We ran HSE06 hybrid DFT on As on Si's site next to Zr on Si's site in α-quartz SiO2 in P3221 (charge 0, spin 1/2, about C1 symmetry, nucleus: Zr with 5 O at 1.92 to 2.84 Å, part of the defect, 3.25 Å from the atom with the most spin) (remark: this charge is never the stable one; the isotropic part is numerically unsure by about 3 MHz; the isotropic part lacks core polarization) and found that its isotropic ⁹¹Zr hyperfine coupling a is -1.05 MHz.
We ran r²SCAN ΔSCF on a Ta atom (bonded to 1 O at 2.04 Å and 5 N at 2.07 to 2.31 Å; bonded to the added O; 2.1 Å into the electrode from the electrode's outer plane) at interstitial O (3.3 Å into the electrode from the electrode's outer plane) in a stack of a-SiO₂ between two TaN(001) contacts (4.0 extra O/nm²) (remark: atoms' shifts narrowly missed their lab check; one small model of the interface; includes a wider rearrangement of the stack) and found that its core-level Ta 4f binding-energy shift (relative to the same atom without the defect) is 0.45 eV.
When the reaction O-H* + (O)2BCl* → (O)3B* + HCl (later ligand exchange; following O-H* + BCl3 → O-BCl2* + HCl and then O-H* + O-BCl2* → (O)2BCl* + HCl; the grafted B is bonded to two O and one OH of the surface) on hydroxyl-terminated α-Al₂O₃(0001), 15.3 bridging OH per nm² (1.37 nm² supercell) is calculated with transition-state theory on r²SCAN+rVV10 (remark: this method missed its lab check on barriers; the products lie above the transition state), the log10 of the rate constant of crossing the barrier in s⁻¹ (100 °C) is 10.4, the log10 of the rate constant of crossing the barrier in s⁻¹ (200 °C) is 10.9, the log10 of the rate constant of crossing the barrier in s⁻¹ (300 °C) is 11.3 and the log10 of the rate constant of crossing the barrier in s⁻¹ (400 °C) is 11.5.
We ran r2SCAN meta-GGA on an O atom (bonded to 2 Ga and 1 Zn; 3.20 Å from the defect) at an O vacancy holding one H (charge +1; as H on metal; the missing O was bonded to 2 Ga and 1 Zn; nearest metals Zn at 1.9 Å, Ga at 2.0 Å, Ga at 2.5 Å, Ga at 3.1 Å and Ga at 3.2 Å) in a-GaZnO (Ga:Zn = 2:1) (remark: not checked against measurements; a learned potential made the glass; without the cell's charged background, about 0.2 eV higher per unit of positive charge; with the core hole its sign may differ) and found that its initial-state O 1s binding-energy shift (relative to its element's mean in the defect-free film) is 0.30 eV and its initial-state O 1s binding-energy shift (relative to the same atom without the defect) is 0.05 eV.
When the point defect Be_Hf in ordered Hf₀.₅Zr₀.₅O₂ in No. 4 (chemically ordered alloy) is calculated with r²SCAN with HSE06 band edges (remark: the host's gap may be too narrow; the carriers probably lie mostly on the host's atoms), the transition level above valence band (0/-2) is 1.48 eV and the transition level below conduction band (0/-2) is 4.23 eV.
When Li on Nb's site in amorphous NbN (mean over sites) is calculated with PBEsol on r²SCAN geometries (remark: not checked against measurements; a learned potential made the glass; only 2 sites gave a value; sites were chosen for an easy hop of the host's atom), the binding energy to a neighbouring Nb vacancy (positive if they attract) is -0.02 eV.
We ran LC-ωPBE-D3(BJ)/SMD//B3LYP-D4 on the aqueous cleavage of the Si-O bond of Si(OSiH3)2(O⁻)-OSiH3 (a cluster model of SiO2 in an alkali) by H3PO4 (3 extra explicit H2O, [etchant] = 1 M, associative pathway) (remark: this method missed its lab check) and found that its Gibbs energy barrier at 25 °C (largest rise from the reactants or any minimum reached first) is 55.7 kJ/mol and its log10 of the Eyring rate per bond in s⁻¹ (25 °C, 1 mol/L of etchant) is 3.0.
We ran RPBE at r²SCAN's lattice on C on O's site next to Si on Hf's site in HfO2 in Pca21 (charge +2, at a 4-fold site of O, C1 symmetry, local vibrational mode: the highest of 3, shared by the defect's C and Si) (remark: its lab check passed, but had no case like this; the structure may be metastable in r2SCAN) and found that its harmonic wavenumber (96-site cell, one k-point) is 945 cm-1.
When the product complex of the gas-phase protolysis WH(O)2Cl + H2 → WH2(O)2 + HCl (singlet) is calculated with r²SCAN-D4//ωB97X-D3(BJ) (remark: not checked against measurements), the enthalpy at 298 K relative to the separated reactants is 121.3 kJ/mol.
When a Ga atom (bonded to 4 O; 3.96 Å from the defect) at an O vacancy (charge 0; the missing O was bonded to 1 In and 2 Ga; nearest metals In at 1.5 Å, Ga at 1.8 Å, Ga at 2.5 Å, Ga at 3.0 Å and Ga at 3.6 Å) in a-InGaO (In:Ga = 1:1) is calculated with LAK on r²SCAN geometries (remark: such values missed their lab check; a learned potential made the glass), the quadrupole coupling C_Q of ⁷¹Ga is -9.4 MHz.
When an Au atom dissolved interstitially in amorphous La₂O₃ (q = +3, E_F = E_g/2 above the VBM, average of the lowest-energy sites of all cells) is calculated with r2SCAN meta-GGA (remark: not checked against measurements; a learned potential made the glass; the glass settled further in some cells), the solution energy (against bulk Au) is 3.68 eV and the solution energy (against a free Au atom) is 0.25 eV.
We ran HSE06 on r²SCAN geometries on an O atom (bonded to 3 In; 3.69 Å from the defect) at interstitial H (charge +1; as a hydroxyl; nearest metals Zn at 2.4 Å, Zn at 2.5 Å, Zn at 2.6 Å, Ga at 2.9 Å and Zn at 3.2 Å) in amorphous multicomponent oxide with In, Ga and Zn cations in a mole ratio of 2:1:3 (remark: such values missed their lab check; a learned potential made the glass; includes a lasting rearrangement of the glass) and found that its quadrupole coupling C_Q of ¹⁷O is 4.22 MHz.
When a C atom (in C7H19N2Sn; bonded to 3 H and N; one of 4 alike) of the adsorbed product of the step O-H* + Sn(iPr)(NMe2)3 → O-Sn(iPr)(NMe2)2* + HNMe2 on hydroxylated wurtzite ZnO(0001) surface with 5.6 OH per nm² in bridge sites (coverage 0.92 × 10¹⁴ cm⁻²) is calculated with r²SCAN+rVV10 (remark: the slab has an unscreened polarization field; the product may have lower forms), the shortest bond length C-H is 1.09 Å, the longest bond length C-H is 1.10 Å, the bond length C-N is 1.46 Å and the height above the adsorbate-free surface's top heavy atom is 1.4 Å.
When an O atom (bonded to 1 In, 1 Ga and 1 Zn at 1.82 to 2.26 Å) in amorphous In-Ga-Zn oxide (In:Ga:Zn = 1:1:2) (defect-free, quenched sample 7) is calculated with LAK on r²SCAN geometries (remark: such values missed their lab check; a learned potential made the glass), the quadrupole coupling C_Q of ¹⁷O is 5.11 MHz.
We ran optB88-vdW//rev-vdW-DF2 on the decomposition of AlCl₃* to AlCl₂* + Cl* on the Al/Ir termination of IrAl(110) in the presence of preadsorbed aluminum (3.9 atoms/nm²) (supercell area of 1.02 nm²) (remark: the same calculation in rev-vdW-DF2 missed its lab check on clean surfaces' barriers; the clean surface's value is doubtful) and found that its energy of the transition state less that on the clean surface, both relative to the gas is 0.26 eV.
We ran binary-encounter-Bethe (BEB) theory on G0W0 levels//ωB97X-D3(BJ) on gaseous ReF5 (name: rhenium pentafluoride) (remark: not checked against measurements) and found that its total electron-impact ionization cross section at 12 eV is 0.0701 Å², its total electron-impact ionization cross section at 15 eV is 0.269 Å², its total electron-impact ionization cross section at 20 eV is 1.58 Å², its total electron-impact ionization cross section at 30 eV is 4.72 Å², its total electron-impact ionization cross section at 50 eV is 8.06 Å² and its total electron-impact ionization cross section at 70 eV is 9.52 Å².
When perovskite SrZrO₃ with 2 Nb substituting for Zr and 1 Sr vacancy per 8 formula units (most stable configuration found, fully relaxed, P1 symmetry, pseudocubic a ≤ b ≤ c) is calculated with r²SCAN+rVV10 (remark: this method missed its lab check; the cell is polar, so this may be a frozen ferroelectric's response), the soft-mode frequency along a is 205 cm-1, the soft-mode frequency along b is 213 cm-1, the soft-mode frequency along c is 90 cm-1, the soft-mode share of the ionic permittivity along a is 0.17, the soft-mode share of the ionic permittivity along b is 0.13 and the soft-mode share of the ionic permittivity along c is 0.12.
When diffusion of the pair of substitutional Ge and a vacancy on Si sites along the (211) twin boundary in C11b WSi2 is calculated with r2SCAN meta-GGA (remark: not checked against measurements; may be too low, as the bulk's cell is small), the segregation energy from the same defect in bulk WSi2 (negative if bound) is -1.26 eV.
We ran r²SCAN on r²SCAN+rVV10 geometries on a surface Ru atom (bonded to 2 H and 9 Ru; level with the adsorbate-free surface's top heavy atom) beside reacted SiH2(NHtBu)2 (turned into C8H23N2Si (with H from the slab, on Ru)) on Ru(0001) with one fcc-bound H atom per top-layer Ru atom (coverage 0.63 × 10¹⁴ cm⁻²) (remark: other products may be lower) and found that its Bader charge of Ru (ground state) is 0.08 e and its Bader charge of Ru (with the core hole, counting its charge) is -0.23 e.
When aqueous [Cu(H2PO4)2(H2O)]⁻ (trigonal planar, singlet, ligand bound by 2 phosphoryl O, protonated at phosphoryl O ×4; ligand, in any protonation state: phosphate) is calculated with ωB97M-V/SMD//B3LYP-D4 with no outer waters, the Wiberg bond order from Cu to the ligand's phosphoryl O is 0.17 and the Wiberg bond order from Cu to water is 0.10.
When the gas-phase dissociative electron attachment e⁻ + SeCl(OSiMe3) → Se(OSiMe3) + Cl⁻ is calculated with ωB97M-V//ωB97X-D3(BJ) (remark: not checked against measurements), the thermochemical threshold energy at 0 K is -0.95 eV.
We ran r2SCAN meta-GGA on zirconium nitride in No. 225 (under equibiaxial tensile strain in the (111) plane, relaxed along the normal) and found that its stiffness of the softest long-wavelength acoustic wave (at 10% biaxial strain) is 68.0 GPa.
We ran rev-vdW-DF2 on Nb(CH₃)₃Cl₂* on NbSi₂(101̄2) (Si-terminated) with 16.9 Nb per nm² pre-adsorbed (supercell area of 1.53 nm²) (remark: this method missed its lab check on clean surfaces; the surface itself rearranges; the layer rearranges into a lower form than its reference; an adsorbed state may be short-lived; it may split as it lands; the layer is metastable) and found that its adsorption energy (negative if bound) is -4.94 eV and its change in adsorption energy from the clean surface (positive if weaker) is -3.22 eV.
When the gas-phase formation of RuCl₃I and AlClI₂ from RuCl₄ and AlI₃ via ligand exchange is calculated with PBE0-D3(BJ)//ωB97X-D3(BJ) (remark: not checked against measurements; a ground state's spin is unsure), the transition-state enthalpy at 298 K (relative to the separated reactants, singlet path, step 2 of 2) is -92.4 kJ/mol.